formula, method, remark, result, expt.
film of calcium(111) on yttrium disilicate (111), r²SCAN+rVV10, this method failed its lab check, "work of separation 1.28 J m⁻²; effective work of adhesion min(W_sep, 2γ_metal) 1.12 J m⁻²; contact angle θ 0 degrees", -
P63/mmc Zr(0001) on P-62m CaP(10-10), r²SCAN+rVV10 with HSE06 band edges, this method failed a lab check: a barrier's change between two metals on one substrate, E_c − E_F at the interface 0.15 eV; E_F − E_v at the interface 0.87 eV, -
calcium(100) on a NbRuSb(100) substrate, r²SCAN+rVV10 with HSE06 band edges, this method failed a lab check: a barrier's change between two metals on one substrate, E_c − E_F at the interface 0.27 eV; E_F − E_v at the interface 0.72 eV, -
film of copper(111) on polar orthorhombic hafnia-structured zirconia(100), r²SCAN+rVV10 with HSE06 band edges, -, E_c − E_F at the interface 1.36 eV, "Cu on ZrO2: Schottky barrier for electrons = 3.25 eV (ALD film on (100) Si, internal photoemission)"
iridium(111) on top of molybdenum digermanide (001), r²SCAN+rVV10, -, work of separation 4.27 J m⁻²; minimum atom–atom distance between film and substrate 2.44 Å; work function difference (Ir minus MoGe₂) 1.36 eV, -
dimolybdenum carbide (010) on top of tantalum(110), r²SCAN+rVV10, -, work of separation 5.14 J m⁻²; minimum atom–atom distance between film and substrate 2.11 Å; work function difference (Mo₂C minus Ta) -0.54 eV, -
vanadium aluminum carbide (0001) on top of iron trigallide (111), r²SCAN+rVV10, -, minimum atom–atom distance between film and substrate 2.39 Å; interface dipole 0.61 eV, -
silver copper sulfide (001) covered by magnesium germanide (111), r²SCAN+rVV10 with HSE06 band edges, -, hole barrier from Mg₂Ge into AgCuS -0.11 eV; electron barrier from AgCuS into Mg₂Ge -0.82 eV, -
SrN₆(001) covered by zinc orthostannate (001) [spinel (100)], r²SCAN+rVV10 with HSE06 band edges, -, hole barrier from Zn₂SnO₄ into SrN₆ -0.16 eV; electron barrier from SrN₆ into Zn₂SnO₄ -2.26 eV, -
film of crystalline TiZrN₂ on a-HfO₂, r²SCAN with HSE06 band edges, a learned potential made the glass; doubtful, E_F − E_v at the interface 4.392 eV, -
film of silver(001) on copper aluminum oxide (011̄2), r²SCAN+rVV10, -, interfacial separation 2.26 Å, -
ReSi on SiGe(001), r²SCAN, -, interfacial energy σ 1.21 J m⁻², -
O-terminated diamond(100) with a dinickel boride overlayer, r²SCAN with HSE06 band edges, this method failed its lab check, E_c − E_F at the interface 2.68 eV; E_F − E_v at the interface 2.61 eV, -
InGaP₂(001) with a Hf₂Ni overlayer, r²SCAN, -, interfacial energy σ -0.51 J m⁻², -
silicon(110) with a VCoSi overlayer, r²SCAN, -, interfacial energy σ 1.22 J m⁻², -
film of copper(111) on strontium hafnate (001), r²SCAN+rVV10 with HSE06 band edges, -, E_c − E_F at the interface 2.25 eV, -
"silicon(110) with a Hf₅Si₃ overlayer, with As segregation", r²SCAN, -, interfacial energy σ 0.81 J m⁻², -
Pt₆Si₅(001) on top of SrAgP(101̄0), r²SCAN+rVV10, -, minimum atom–atom distance between film and substrate 2.30 Å; interface dipole 1.50 eV, -
indium arsenide (110) covered by ScAlN₂(110) [wurtzite (10-10)], r²SCAN+rVV10 with HSE06 band edges, -, hole barrier from ScAlN₂ into InAs -2.02 eV; electron barrier from InAs into ScAlN₂ 1.90 eV, -
PtGeSe(010) on top of lanthanum copper oxysulfide (001), r²SCAN+rVV10, -, work of separation 0.96 J m⁻²; minimum atom–atom distance between film and substrate 2.33 Å; interface dipole 0.93 eV, -
titanium(0001) on a ScAl₃N₄(010) [wurtzite (11-20)] substrate, r²SCAN+rVV10 with HSE06 band edges, this method failed a lab check: a barrier's change between two metals on one substrate, E_c − E_F at the interface 1.93 eV; E_F − E_v at the interface 3.11 eV, -
monolayer molybdenum ditelluride contacted by lead(100), r²SCAN+rVV10, -, energy per unit area to separate the interface into unrelaxed slabs 0.363 J m⁻²; interfacial spacing 3.462 Å; contact work function 3.976 eV; vacuum level shift on adding the 2D layer 0.187 eV, -
PtIn2 on β-Ga2O3(001), r²SCAN, -, interfacial energy σ 1.39 J m⁻², -
Bi₂Te₂S(0001) covered by hafnium disulfide (0001), r²SCAN+rVV10 with HSE06 band edges, -, hole barrier from HfS₂ into Bi₂Te₂S -1.45 eV, -
silver(110) on top of aluminum arsenide (110), r²SCAN+rVV10, -, minimum atom–atom distance between film and substrate 2.56 Å; interface dipole -0.51 eV, -
iron platinum (101) on top of rhombohedral molybdenum disulfide (0001), r²SCAN+rVV10, -, minimum atom–atom distance between film and substrate 2.36 Å; interface dipole 0.07 eV, -
PrMg₂(100) on top of AgLaOS(102), r²SCAN+rVV10, this method failed a lab check: work of separation, work of separation 1.51 J m⁻², -
a-Y₀.₈Zr₀.₂O₁.₆ on a gallium antimonide substrate, r²SCAN with hybrid band edges, a learned potential made the glass; this method failed its lab check, electron barrier from GaSb into Y₀.₈Zr₀.₂O₁.₆ 1.98 eV; hole barrier from GaSb into Y₀.₈Zr₀.₂O₁.₆ 3.11 eV, -
lanthanum tristannide (100) on top of germanium monosulfide (001), r²SCAN+rVV10, this method failed a lab check: work of separation, work of separation 0.70 J m⁻², -
2D heterostructure zirconium nitride bromide/zirconium triselenide, r²SCAN+rVV10 with HSE06 band edges, -, electron barrier from ZrSe₃ into ZrNBr 0.145 eV, -
bismuth scandate/strontium stannate heterostructure on a (001) BiScO₃ substrate, a dielectric-dependent hybrid + SOC, this method failed a lab check: barrier for electrons, electron barrier from BiScO₃ into SrSnO₃ -0.528 eV, -
InP/In0.4375Al0.5Ga0.0625As on InP(001), HSE06 + SOC, -, electron barrier from InP into In₀.₄₃₇₅Al₀.₅Ga₀.₀₆₂₅As 0.217 eV; hole barrier from InP into In₀.₄₃₇₅Al₀.₅Ga₀.₀₆₂₅As -0.206 eV; computed energy gap of InP 1.384 eV; computed energy gap of In₀.₄₃₇₅Al₀.₅Ga₀.₀₆₂₅As 1.396 eV, -